First-principles data

Crystal & Space group & System & Functional & ¹⁷O isotropic hyperfine coupling constant [MHz] & Electron–nuclear dipolar coupling constant T for ¹⁷O (A∥ = A$_{iso}$ + 2T) [MHz] & ¹⁷O quadrupole coupling constant [MHz] & η & Integrated spin magnetization in the atom's Voronoi volume [electrons] & net s-electron spin within the atom's projector augmented-wave sphere [electrons] \\
\hline
monoclinic ZrO2 & P21/c & W on Zr's site, charge -1, spin 3/2, about C1 symmetry, nucleus: O with 2 Zr at 2.00 to 2.15 Å and 1 W at 2.03 Å, 2.03 Å from the atom with the most spin & HSE06 hybrid DFT & 1.21 & 1.58 & -1.39 & 0.52 & 0.103 & -0.001 \\